Computed values

TlAg6F12 (R-3); r²SCAN; volume 15.1 Å³/atom